Computed values

With r2SCAN+rVV10, we obtain for K(110) on TaN-ended Ta2N(10−11) (ε-Fe2N structure) a work of separation of 0.90 J m⁻², an adhesion energy W_ad (capped at twice the metal's surface energy) of 0.26 J m⁻², a wetting angle of 0 ° and a metal–substrate distance of 2.13 angstrom.
With r2SCAN+rVV10, we obtain for BiOBr monolayer supported on VSe₂ an unrelaxed separation energy per unit area of 0.231 J m⁻², an interlayer spacing at the contact of 3.44 angstrom, a WF of the contact of 5.221 eV and a change in vacuum level upon adsorption of the 2D material of -0.078 eV.
Calculations on a film of Cmcm Sr₃Sn₂O₇(100) on I4mm BaSrTi₂O₆(110) [perovskite (100)] with r2SCAN+rVV10 with HSE06 band edges yield a VBM of Sr₃Sn₂O₇ relative to BaSrTi₂O₆ of -0.47 eV and a CBM of Sr₃Sn₂O₇ relative to BaSrTi₂O₆ of 0.35 eV.
Calculations on a film of Pmn2₁ Ag₃PS₄(100) on P4̄m2 HgCdTe₂(001) [zincblende (100)] with r2SCAN+rVV10 with HSE06 band edges yield a VBM of Ag₃PS₄ relative to HgCdTe₂ of -0.53 eV and a CBM of Ag₃PS₄ relative to HgCdTe₂ of 1.34 eV.
With HSE06 with spin–orbit coupling, we obtain for an InGaAs (62.5% In)/InAsP (43.75% P) heterostructure, pseudomorphic on InP(001) a CBM of InAs₀.₅₆₂₅P₀.₄₃₇₅ relative to In₀.₆₂₅Ga₀.₃₇₅As of 0.112 eV, a VBM of In₀.₆₂₅Ga₀.₃₇₅As relative to InAs₀.₅₆₂₅P₀.₄₃₇₅ of 0.119 eV, a calculated E_g(In₀.₆₂₅Ga₀.₃₇₅As) of 0.536 eV and a calculated E_g(InAs₀.₅₆₂₅P₀.₄₃₇₅) of 0.767 eV.
With r2SCAN with HSE06 band edges, we obtain for Ta2Si on Si(111), with segregated N (remark: this method failed its lab check) an electron Schottky barrier of 0.48 eV and a hole Schottky barrier of 0.64 eV.
With r2SCAN with HSE06 band edges, we obtain for Ta5As4 on Si(001) (remark: this method failed its lab check) an electron Schottky barrier of 0.59 eV and a hole Schottky barrier of 0.53 eV.
With r2SCAN with HSE06 band edges, we obtain for Gd3Si5 on Si(001), with segregated F (remark: this method failed its lab check; 4f levels left out) an electron Schottky barrier of 0.30 eV and a hole Schottky barrier of 0.82 eV.